Ta3Sn/Si(111) was studied in r2SCAN, where its specific interfacial energy equals 0.40 J/m2. Im-3m V(110) on R-3m Ca2Pt3O8(0001) was studied in r2SCAN+rVV10, where its shortest nearest-neighbor distance across the interface equals 1.75 angstrom and its interfacial dipole equals 1.35 eV. Within r2SCAN+rVV10, TiAl(101) on HfSi(111) (FeB structure) is found to have an interfacial spacing d of 1.61 angstrom. Within r2SCAN+rVV10, I4/mmm Cs2HgO2(110) on F-43m GaAs(110) is found to have an ideal work of separation of 0.52 J/m2, a shortest nearest-neighbor distance across the interface of 1.85 angstrom and an interfacial dipole of -1.88 eV. the crystalline TlZr/a-Al2O3 interface was studied in r2SCAN with HSE06 band edges (remark: a learned potential made the glass; doubtful), where its p-type SBH equals 4.682 eV. ML GaSe with a SiO2(101) [P4_12_12] overlayer was studied in r2SCAN+rVV10 (remark: this method missed its lab check), where its ion-clamped dielectric constant of the film perpendicular to its plane equals 2.25. Within r2SCAN, ZrSi2/BeTe(110) is found to have a specific interfacial energy of 0.72 J/m2. Within r2SCAN+rVV10 with HSE06 band edges, ZrO2(100) [Pca2_1] covered by Sb2Te(0001) [P-3m1] (remark: this method failed a lab check: a barrier's change between two metals on one substrate) is found to have an n-type SBH of 1.67 eV and a p-type SBH of 3.83 eV.